Calculated properties

According to DFT-r2SCAN, Au₂Zn (space group Cmcm) has a formation energy per atom of -0.2 eV/atom.
At the r2SCAN+rVV10 level, 4H-niobium diselenide shows a μ0M of 0.011 T and a DOS spin polarization at EF of 4 %.
At the DFT-r2SCAN level, Na2SeO3 (space group P21/c) shows a me* (8° from a*) of 0.85 mₑ, an electron effective mass at 8° from the c axis of 2.4 mₑ and an electron effective mass along [010] of 2.9 mₑ.
According to DFT-r2SCAN, Al₃Ir₂PtZr₃ (space group P6̄2m) has a Zr-site Vzz of 5.55 ×10²¹ V/m², an electric field gradient asymmetry η at the zirconium nucleus of 0.33, an absolute value of eQV_zz/h at the zirconium nucleus of 23.6 MHz, a highest-frequency Zr NQR line of 6.93 MHz, an Al-site Vzz of 1.06 ×10²¹ V/m² and an electric field gradient asymmetry η at the aluminum nucleus of 0.23.
At the DFT-r2SCAN level, CrRbS₃V (space group P2₁/m) shows a VB1–VB2 splitting in the spin channel of the VBM of 0.05 eV.
At the r2SCAN+rVV10 level, Au₃Bi₄Sm₃ (space group I4̄3d) shows a Bi-site Vzz of -44.7 ×10²¹ V/m², an electric field gradient asymmetry η at the bismuth nucleus of 0.00, an absolute value of eQV_zz/h at the bismuth nucleus of 456 MHz and a highest-frequency Bi NQR line of 75.9 MHz.
According to DFT-r2SCAN, IrLaSn₅ (space group P4/mmm) has a Bader partial charge averaged over La sites of 1.39 e, a Bader partial charge averaged over Ir sites of -1.24 e and a Bader partial charge averaged over Sn sites of -0.03 e.
At the DFT-r2SCAN level, ScNiAs (space group Pnma) shows a C44 of 82.3 GPa, a C55 of 73.7 GPa and a C66 of 81.8 GPa.
At the DFT-r2SCAN level, CoMn₂Ru (space group P4/mmm) shows a C11 of 304 GPa, a C12 of 141 GPa, a C13 of 149 GPa, a C33 of 268 GPa, a C44 of 146 GPa and a C66 of 135 GPa.
According to DFT-r2SCAN, In₃LaNi (space group Pnma) has a La-site Vzz of -7.10 ×10²¹ V/m², an electric field gradient asymmetry η at the lanthanum nucleus of 0.88, an absolute value of eQV_zz/h at the lanthanum nucleus of 35.3 MHz, a highest-frequency La NQR line of 6.95 MHz, a Ni-site Vzz of -1.37 ×10²¹ V/m² and an electric field gradient asymmetry η at the nickel nucleus of 0.51.
At the r2SCAN+rVV10 level, Cl₈InLaSn₂ (space group P1̄) shows a La-site Vzz of -6.43 ×10²¹ V/m², an electric field gradient asymmetry η at the lanthanum nucleus of 0.08, an absolute value of eQV_zz/h at the lanthanum nucleus of 32.0 MHz, a highest-frequency La NQR line of 6.86 MHz, an In-site Vzz of -3.54 ×10²¹ V/m² and an electric field gradient asymmetry η at the indium nucleus of 0.27.
At the r2SCAN+rVV10 level, Y4Bi2Sb (space group I-42d) shows a calculated band gap with SOC of 0.00 eV.
At the DFT-r2SCAN level, Ga₃Ru₄Sn (space group P4/mmm) shows an imaginary part of the interband dielectric function at 3 eV of 11 and an imaginary part of the interband dielectric function at 5 eV of 5.4.
At the r2SCAN+rVV10 level, C₈H₁₄O₄ (space group P2₁/c) shows a calculated E_gap of 3.6 eV.
At the r2SCAN+U level, Sr2CoZrO6 (space group Fm-3m) shows a VB1–VB2 splitting in the spin channel of the VBM of 0.00 eV.
At the DFT-r2SCAN level, CaGaRhY (space group Amm2) shows an electronic DOS at the Fermi energy of 0.65 per eV per atom.